DFT results

According to BEEF-vdW, the point defect Fe_In (site 1 of 8) in ordered InP₀.₅As₀.₅ (Cm) (1-in-16 replacement) (remark: doubtful: it includes the strain energy of another functional's geometry) has a substitution energy of 1.45 eV.